Calculated properties

Crystal & Symmetry & Case & Method & Remark & Result \\
\hline
BaSb2B2O7 & R32 & electrons & HSE06 + spin-orbit coupling & - & largest ratio of power factor to scattering time at 300 K 16 ×10¹⁰ W/(m K² s); largest ratio of power factor to scattering time at 600 K 31 ×10¹⁰ W/(m K² s); largest ratio of power factor to scattering time at 900 K 45 ×10¹⁰ W/(m K² s) \\
rhombohedral KBe$_2$(BO$_3$)F$_2$ & R$\bar{3}$c & electrons & r2SCAN + spin-orbit coupling & - & maximum S²σ/τ at 600 K for abs(S) ≥ 100 μV/K 9.6 ×10¹⁰ W/(m K² s) \\
tetragonal K$_2$HgO$_2$ & I4/mmm & electrons & HSE06 + spin-orbit coupling & - & largest ratio of power factor to scattering time at 300 K 19 ×10¹⁰ W/(m K² s); largest ratio of power factor to scattering time at 600 K 36 ×10¹⁰ W/(m K² s); largest ratio of power factor to scattering time at 900 K 52 ×10¹⁰ W/(m K² s) \\
trigonal BaCu$_2$SnS$_4$ & P3$_1$21 & holes & r2SCAN + spin-orbit coupling & The undoped crystal's own electrons and holes change the coefficient by 10 μV/K or more up to 10¹⁹ per cm³ at 900 K, and the second set's often at heavier doping and lower temperature too. Those values, of which some even have their sign reversed, hang on the gap, and on giving electrons and holes the same relaxation time. r2SCAN usually makes a gap too narrow. HSE06 gives these bands a gap of 1.60 eV & largest ratio of power factor to scattering time at 300 K 4.7 ×10¹⁰ W/(m K² s); largest ratio of power factor to scattering time at 600 K 12 ×10¹⁰ W/(m K² s); largest ratio of power factor to scattering time at 900 K 17 ×10¹⁰ W/(m K² s) \\
rhombohedral BiZnO$_3$ & R3 & holes & HSE06 + spin-orbit coupling & - & largest ratio of power factor to scattering time at 300 K 18 ×10¹⁰ W/(m K² s); largest ratio of power factor to scattering time at 600 K 28 ×10¹⁰ W/(m K² s); largest ratio of power factor to scattering time at 900 K 31 ×10¹⁰ W/(m K² s) \\
tetragonal ZnInAlSe$_4$ & I$\bar{4}$ & holes & r2SCAN + spin-orbit coupling & - & maximum S²σ/τ at 300 K for abs(S) ≥ 100 μV/K 14 ×10¹⁰ W/(m K² s) \\
orthorhombic K$_2$TiO$_3$ & Cmcm & holes & r2SCAN + spin-orbit coupling & - & largest ratio of power factor to scattering time at 300 K 19 ×10¹⁰ W/(m K² s); largest ratio of power factor to scattering time at 600 K 36 ×10¹⁰ W/(m K² s); largest ratio of power factor to scattering time at 900 K 40 ×10¹⁰ W/(m K² s) \\
monoclinic MgBe$_2$Se$_3$ & Cc & holes & r2SCAN + spin-orbit coupling & - & maximum S²σ/τ at 300 K for abs(S) ≥ 100 μV/K 8.2 ×10¹⁰ W/(m K² s) \\